Crystal & Symmetry & System & Functional & Remark & Result \\
\hline
W & Pm-3n & - & WC & - & density of states within about 0.4 eV of the Fermi level 0.444 states/eV per atom \\
TaW$_{2}$Mo & Fm$\bar{3}$m & - & r2SCAN+SOC & - & volume 16.3 Å³ per atom \\
PbSn2S3 & P-3m1 & (11-20) surface, 8.2 Å film & sX-LDA & - & calculated band gap 1.13 eV \\
BaSrIn & - & (110) film, about 14 Å thick, with Na for the outermost Ba & WC & - & density of states within about 0.2 eV of the Fermi level 1.185 states/eV per atom \\
beta-In$_{2}$S$_{3}$ & - & Ge$_{In}$ (site 1 of 3), substitution level 1/16 & r2SCAN & doubtful & net spin moment of the cell 0.111 μB; largest spin moment on one atom 0.023 μB \\
Sc$_{2}$RuCo(110) & Fm$\bar{3}$m & film thickness 11.0 Å & r2SCAN & - & surface energy 2.12 J/m² \\
MgCr$_{5}$Se$_{8}$ & I$\bar{4}$m2 & vanadium-for-Cr substitution (4-fold site), substitution level 1/10 & PBEsol & - & lattice constant a 7.447 Å; lattice constant c 10.53 Å; mean distance from the doped site to its 4 nearest neighbours 2.433 Å; change in volume per atom 0.182 % \\
Nb$_{5}$Si$_{3}$ & Fmmm & Mg$_{Nb}$ (11-fold site), substitution level 1/20 & r2SCAN+SOC & doubtful: it includes the strain energy of another functional's geometry & substitution energy 1.72 eV \\
Si4GeSn3 & P3m1 & neutral Si vacancy (site 3 of 4), 32-atom cell, from the pure elements & r2SCAN & - & formation energy 1.94 eV \\
PdCu(10$\bar{1}$0) & R$\bar{3}$m & film thickness 9.3 Å & MEAM (force field) & - & surface energy 1.54 J/m² \\
TaPd$_{2}$Cu(100) & I4/mmm & film thickness 3.8 Å & HSE06 & doubtful: it includes the strain energy of another functional's geometry & surface energy 2.17 J/m² \\
LaRhGa & P4/nmm & H$_{i}^{×}$, cell size N$_{atoms}$ = 24 & PBEsol & - & density of states within about 0.4 eV of the Fermi level 0.657 states/eV per atom \\
Pt7Cu5 & C2 & - & HSE03 & - & density of states within about 0.4 eV of the Fermi level 0.637 states/eV per atom \\
Hf$_{6}$CuTe$_{2}$ & P$\bar{6}$2m & - & PBEsol & - & density of states within about 0.4 eV of the Fermi level 0.586 states/eV per atom \\
V$_{5}$Pd(100) & C2/m & film thickness 13.3 Å & r2SCAN+D3(BJ) & doubtful: it includes the strain energy of another functional's geometry & surface energy 3.70 J/m² \\
BaCuAs & P213 & (001) surface, 6.6 Å film & HSE06 & - & calculated smallest direct gap 1.726 eV \\
ScCo$_{2}$Sn & P4/mmm & - & PBEsol+DMFT & - & largest lasting moment of a d shell in the paramagnet 0.327 μB; largest instantaneous moment of a d shell 1.407 μB \\
BaIrPtO$_{6}$(11$\bar{2}$0) & P312 & film thickness 10.6 Å & HSE06 & doubtful & calculated band gap 1.26 eV \\
SrB$_{2}$S$_{4}$ & P2/m & Se$_{S}$ (site 1 of 2), substitution level 1/16 & DD-PBE0 & - & calculated widest gap near the Fermi level 3.748 eV; calculated gap between filled and empty levels 3.748 eV \\
NbFe$_{4}$B$_{2}$ & - & (100)-oriented slab, ~8 Å thick, indexed on the ordered crystal's axes, outermost Fe replaced by Co & HSE06 & - & density of states within about 0.2 eV of the Fermi level 0.328 states/eV per atom; spin polarisation near the Fermi level 0.04 %; largest spin moment on one atom 2.776 μB \\
HfTiTaPd(110) & P4mm & film thickness 6.8 Å & r2SCAN+SOC & doubtful: it includes the strain energy of another functional's geometry & surface energy 2.18 J/m² \\
NbW$_{2}$Cu$_{2}$Al$_{4}$ & C2/m & - & SevenNet-l3i5 (machine-learned potential) & - & elastic Debye temperature 342.5 K \\
Ag$_{2}$Al$_{2}$SSe$_{3}$ & C2 & - & HSE06 & - & onset of strong absorption (10 per μm) 4.028 eV; reflectance at 589 nm 17.59 %; refractive index at 589 nm 2.445; extinction coefficient at 589 nm 0.000; refractive index at 193 nm 2.513; extinction coefficient at 193 nm 1.523 \\
Sc$_{4}$AsTeSe$_{3}$ & Cm & - & PET-OMAD-S (machine-learned potential) & - & transverse speed of sound in a polycrystal 2.826 km/s; elastic Debye temperature 329.4 K \\